DFT results

Compound; Symmetry; Case; Method; Result
HfY4N5; #164; -; r²SCAN; formation energy -1.9 eV/atom
Cu2NiMn3O8; C2/m; -; r2SCAN+U; "density 4.80 g/cm³; energy above competing phases 96 meV/atom"
Sr2Ir3Ge3; P63/mcm; -; r2SCAN+rVV10; "density 8.40 g/cm³; energy above competing phases 324 meV/atom; cohesive energy 5.24 eV/atom; states at Fermi level 0.35 per eV per atom"
Th7Co4Ge2Si7; Pm; compare: mixture; LDA against the same mixture relaxed again; energy in LDA above the mixture of its competing phases 29 meV per atom